Simulation summary

V_O–F complex near the a-HfO2/a-InGa3Zn2O8 interface, 2.5 Å into the amorphous InGa3Zn2O8 from interface 1; HSE06 (remark: one site in one model; not checked against measurements); binding energy (positive if bound) relative to interstitial F 5.4 Å into the amorphous InGa3Zn2O8 (Fermi level at the CBM of amorphous InGa3Zn2O8): 1.54 eV